{"compound": "Cd4ZnS4Te", "space_group": "I-4m2", "system": "(100) surface, 8.3 Å film", "method": "DFT-r2SCAN", "ionisation energy [eV]": 5.37}